Calculated properties

At the SevenNet-l3i5 (machine-learned potential) level, Li$_{4}$H$_{2}$O$_{2}$BrCl (Pm) (remark: without LO-TO splitting) shows an ω$_{max}$(Γ) of 3683 cm-1.
According to r2SCAN, MoNi2 (P6/mmm) (remark: without LO-TO splitting) has an ω$_{max}$(Γ) of 312 cm-1.
According to SevenNet-l3i5 (machine-learned potential), Mn$_{3}$FeNi$_{2}$ (P4/mmm) ((110) biaxial strain, ε$_{∥}$ = +3%, ε$_{⊥}$ = 0) (remark: doubtful: it relaxed to a cell whose proportions differ from the given one's by over 8%; without LO-TO splitting) has an ω$_{max}$(Γ) of 247 cm-1.
According to PBEsol, AuCu$_{2}$Sn (I-4m2) (remark: without LO-TO splitting) has an ω$_{max}$(Γ) of 170 cm-1.